Calculated properties

Calculations on a freestanding sheet of GaLiCl4 in C2/m (1 layer) with PBE+D3(BJ) yield an electron affinity (EA) of 4.44 eV.
Calculations on a freestanding sheet of InS with GGA-PBE yield an electron affinity (EA) of 4.42 eV.
With GGA-PBEsol, we obtain for the (1 1 0) SnZnSb2 surface in I-42d (4.4 Å film) an electron affinity (EA) of 4.32 eV.
With HSE06@PBE, we obtain for the (0 1 0) ZnCl2 surface in Pna21 (7.8 Å film) an electron affinity (EA) of 3.37 eV.
With revPBE+D3(BJ), we obtain for the (001) surface of rutile SnO2 in P42/mnm (4.9 Å film) an electron affinity (EA) of 5.89 eV. Experimentally, SnO2 (P42/mnm) has an electron affinity of 4.8 eV.
With TPSS, we obtain for the (010) surface of HfGeN2O in Cc (9.3 Å film) an electron affinity (EA) of 2.61 eV.
Calculations on the (1 1 0) beta-ThCl4 surface (17.9 Å film) with HSEsol (remark: doubtful: the k-points may have missed a band edge, or a crossing of bands) yield an electron affinity (EA) of 3.89 eV.
Calculations on the (110) surface of Li3Sb in Fm-3m (6.9 Å film) with GGA-PBE yield an electron affinity (EA) of 3.46 eV. Experimentally, Li3Sb (hexagonal, P63/mmc) has an electron affinity of 2.9 eV (n-type).
With PBE+D3(BJ), we obtain for the (0 1 0) AlGa2AsSb2 surface in Imm2 (6.4 Å film) an electron affinity (EA) of 4.66 eV.
With GGA-PBE, we obtain for a (11-20)-cut slab of ordered Cd0.25Zn0.75S (about 8 Å thick (on the ordered crystal's own axes)) an electron affinity (EA) of 3.91 eV.
Calculations on a (110) film of Cs2PtBr6 (about 8 Å thick (on the ordered crystal's own axes)) with HSE06@PBE yield an electron affinity (EA) of 4.48 eV.
With PBEsol+D3, we obtain for a freestanding sheet of ordered InSe0.75S0.25 in C2/m (1 layer) (remark: doubtful) an electron affinity (EA) of 4.19 eV.